DFT results

Sn₂Ru₃Ta₂ (R3m); DFT-r2SCAN; nearest neighbours (Ru–Sn) 2.65 Å; nearest neighbours (Ta–Ru) 2.67 Å
Al₂IrFe (Fm-3m); DFT-r2SCAN; nearest neighbours (Fe–Al) 2.55 Å; nearest neighbours (Ir–Al) 2.55 Å
InB₄O₇ (Pmn2₁); DFT-r2SCAN; nearest neighbours (B–O) 1.41 Å; nearest neighbours (In–O) 2.22 Å
Ni₆Y₁₂Si (Im-3); DFT-r2SCAN; nearest neighbours (Ni–Ni) 2.36 Å; nearest neighbours (Y–Ni) 2.65 Å; nearest neighbours (Y–Si) 3.43 Å
NbZrMg₂N₄ (P2/m); DFT-r2SCAN; nearest neighbours (Nb–N) 2.15 Å; nearest neighbours (Zr–N) 2.21 Å; nearest neighbours (Mg–N) 2.22 Å
K2U2HfSe6 (C2/m); r²SCAN+rVV10; nearest neighbours (Hf–Se) 2.71 Å; nearest neighbours (U–Se) 2.92 Å; nearest neighbours (K–Se) 3.25 Å
ScPtAl4Ge2 (R-3m); DFT-r2SCAN; nearest neighbours (Pt–Al) 2.51 Å; nearest neighbours (Al–Ge) 2.57 Å; nearest neighbours (Sc–Ge) 2.84 Å
C₅H₁₆Cl₂MgO₉P₂ (P-1); r²SCAN+rVV10; nearest neighbours (H–O) 0.97 Å; nearest neighbours (H–C) 1.09 Å; nearest neighbours (C–O) 1.45 Å; nearest neighbours (P–O) 1.49 Å; nearest neighbours (C–Cl) 1.79 Å; nearest neighbours (Mg–O) 2.02 Å
Bi₅PtBa₂ (I4mm); r²SCAN+rVV10; nearest neighbours (Pt–Bi) 2.74 Å; nearest neighbours (Ba–Bi) 3.59 Å
AlZnZr (P-6m2); DFT-r2SCAN; nearest neighbours (Zn–Al) 2.49 Å; nearest neighbours (Zr–Zn) 2.97 Å
CrCoCuO₄ (P4₁22); r²SCAN+U; nearest neighbours (Co–O) 1.95 Å; nearest neighbours (Cr–O) 1.96 Å; nearest neighbours (Cu–O) 2.00 Å
C₁₂H₉NO₄S₂ (P-1); r²SCAN+rVV10; nearest neighbours (H–N) 1.02 Å; nearest neighbours (C–H) 1.08 Å; nearest neighbours (C–C) 1.38 Å; nearest neighbours (O–S) 1.43 Å